First-principles data

With r²SCAN + transition-state theory with a kT/h prefactor, we obtain for an O vacancy near the interface of SiO2 on the polar faces of 4H-SiC (1.2 Å into the amorphous SiO2 from interface 2, the C face, (000-1), of 4H-SiC against SiO2, total charge 0, reaction: among the atoms of Si-Si + H2, a step that breaks H-H and forms Si-H and Si-H) (remark: one path at one site in one model; a more direct path may be much lower; not checked against measurements) a log10 of the zero-point-corrected forward rate per second (at 125 °C) of 1.7, a log10 of the zero-point-corrected forward rate per second (at 400 °C) of 6.5, a log10 of the zero-point-corrected reverse rate per second (at 125 °C) of -21.8 and a log10 of the zero-point-corrected reverse rate per second (at 400 °C) of -7.4. Calculations on a dangling bond on an O atom bonded to two Hf, near the interface between amorphous HfO2 and 1L MoS2 (1.5 Å into the amorphous HfO2 from interface 2, total charge 0, reaction: O-H + H′2 → O-H′ + HH′) with r²SCAN+rVV10 + transition-state theory with a kT/h prefactor (remark: one path at one site in one model; may include a change elsewhere in the stack; not checked against measurements) yield a log10 of the zero-point-corrected forward rate per second (at 125 °C) of -10.2, a log10 of the zero-point-corrected forward rate per second (at 400 °C) of -0.5, a log10 of the zero-point-corrected reverse rate per second (at 125 °C) of -6.3 and a log10 of the zero-point-corrected reverse rate per second (at 400 °C) of 1.8.